Simulation summary

We ran LDA on Ir$_{6}$CoFe$_{2}$ [P$\bar{3}$1m] and found that its net magnetic moment μ is 0.65 μB/atom.
We ran HSE06 on V$_{2}$MgO$_{5}$ [Cmcm] and found that its net magnetic moment μ is 0.25 μB/atom.
We ran GGA-PBEsol on PdCo$_{2}$Pt [P4mm] and found that its net magnetic moment μ is 1.03 μB/atom.
When Heusler-type trimanganese silicide (-2.4% uniaxial deformation along [001]) is calculated with vdW-DF-cx, the net magnetic moment μ is 0.33 μB/atom.
We ran OFR2 on RuAg$_{2}$Br$_{6}$ [Fm$\bar{3}$m] (remark: not the ground state) and found that its net magnetic moment μ is 0.22 μB/atom.
We ran LDA on WVSe$_{2}$Te$_{2}$ [P3m1] and found that its net magnetic moment μ is 0.13 μB/atom.
When NiCoZrSi$_{2}$ [I$\bar{4}$m2] (-1% uniaxial deformation along [001]) is calculated with LAK, the net magnetic moment μ is 0.29 μB/atom.
When Mo3Co2Ni [P-6m2] is calculated with HSE06, the net magnetic moment μ is 0.52 μB/atom.
When AuLiNi$_{6}$Pt$_{4}$ [I4/mmm] (using the Pt$_{4}$Pd$_{6}$LiAu cell parameters) is calculated with r²SCAN, the net magnetic moment μ is 0.54 μB/atom.
We ran r²SCAN on corundum-type V2O3 [R-3c] (-2.4% biaxial strain in the (10-10) plane) and found that its net magnetic moment μ is 0.80 μB/atom.
When RhNiF$_{6}$ [R$\bar{3}$] is calculated with sX-LDA, the net magnetic moment μ is 0.38 μB/atom.
We ran vdW-DF-C09 on rutile VO2 [P42/mnm] and found that its net magnetic moment μ is 0.33 μB/atom.